Simulation summary

Within LAK, ordered Si0.5Ge0.5 (No. 51) is found to have a volume of 22.1 Å^3/atom.